Q: What does PBEsol ΔSCF on r2SCAN+rVV10 geometries give for a surface Hf atom (bonded to 6 O, and to Cl of the adsorbate; 1.8 Å below the adsorbate-free surface's top heavy atom; one of 2 alike) beside intact adsorbed GaCl3 on HfO$_2$($\bar{1}$11) (monoclinic, hydroxylated, 2.3 terminal OH nm⁻² + 2.3 bridging OH nm⁻²) (adsorbed at an areal density of 0.76/nm²) (remark: its lab check passed, but had no case like this; its calibration, in a metal, may not carry over; less sure for a transition metal in a compound)?
A: The Hf 4f7/2 binding energy (referenced to the vacuum level of the adsorbate-free surface, calibrated to one measured line) is 21.05 eV.